Calculated properties

[hybrid DFT (HSE06)] CdLi2GeSe4 in Pmn21: calculated band gap = 2.5 eV [measured: CdLi2GeSe4 (orthorhombic): band gap 2.5 eV]
[HSE06 with spin-orbit coupling] Rb2TeS4 in C2/m: calculated band gap = 2.3 eV